Task: estimate the PBEsol result for HfZrVN3 [P6_3mc].
Answer: lowest zone-centre optic mode frequency (negative when imaginary) 58.03 1/cm, phonon resistivity ρph perpendicular to c at room temperature 47.86 micro-ohm cm, phonon-limited resistivity along the c axis at room temperature 42.94 micro-ohm cm, λep 0.379 and electron MFP at room temperature 6.341 nm

Task: estimate the PET-OMAD-S (machine-learned potential) result for Nb3W2 [R-3m].
Answer: bulk modulus B0 197 GPa

Task: estimate the PBEsol result for strontium aluminum niobate (Sr2AlNbO6) [I4/m] ([110] axis strained uniaxially by +2.4%) (remark: without LO-TO splitting).
Answer: highest phonon wavenumber at q = 0 (without LO–TO splitting) 831 1/cm

Task: estimate the PBEsol result for NaLaRuH6 [F-43m].
Answer: bulk modulus B0 62 GPa

Task: estimate the HISS result for Ca2Au2SeTeF2 [P4mm].
Answer: volume 20 A^3/atom

Q: What does BEEF-vdW give for Al2SeSI2 [P-1] (remark: doubtful)?
A: The effective mass of electrons is 0.57 m_e.

Task: estimate the WC result for Cs3Au2I [P4/mmm].
Answer: formation enthalpy -0.7 eV/atom

Q: What does r2SCAN give for PdSi2 [Fm-3m]?
A: The volume is 16 A^3/atom.

Task: estimate the LDA result for Rb2ScInI4Br2 [P-1].
Answer: formation enthalpy -1.7 eV/atom

Task: estimate the HSE06 result for akimotoite (MgSiO3) [R-3].
Answer: calculated minimum direct energy gap 8.301 eV
As measured, MgSiO3 (enstatite, Pbca) has a band gap of 8.8 eV (300 K, normal-incidence specular reflectance).

Q: What does PET-MAD-S 1.6 (machine-learned potential) give for Be3CdSe2Te2 [R3m]?
A: The volume is 23 A^3/atom.

Q: What does PBEsol give for VNO [P2_1/c] (remark: without LO-TO splitting)?
A: The highest phonon wavenumber at q = 0 (without LO–TO splitting) is 786 1/cm.